Calculated properties

BEEF-vdW against the same mixture relaxed again run on Sc4GeS2 (#63), compare: mixture finished: energy in BEEF-vdW above the mixture of its competing phases = 32 meV per atom
BEEF-vdW against the same mixture relaxed again run on Nb4N5 (#87), compare: mixture finished: energy in BEEF-vdW above the mixture of its competing phases = 24 meV per atom
BEEF-vdW against the same mixture relaxed again run on Tm2In3 (P4/m), compare: mixture finished: energy in BEEF-vdW above the mixture of its competing phases = 8 meV per atom
BEEF-vdW against the same mixture relaxed again run on Ba3Sc2O6 (#139), compare: mixture finished: energy in BEEF-vdW above the mixture of its competing phases = -21 meV per atom
BEEF-vdW against the same mixture relaxed again run on CeFeCo (#74), compare: mixture finished: energy in BEEF-vdW above the mixture of its competing phases = -48 meV per atom
BEEF-vdW against the same mixture relaxed again run on Ba2TeCl2 (#164), compare: mixture finished: energy in BEEF-vdW above the mixture of its competing phases = 12 meV per atom
BEEF-vdW against the same mixture relaxed again run on orthorhombic NaClO4 (Cmcm), compare: mixture (remark: relaxed again to a volume 9% larger than its try's) finished: energy in BEEF-vdW above the mixture of its competing phases = 181 meV per atom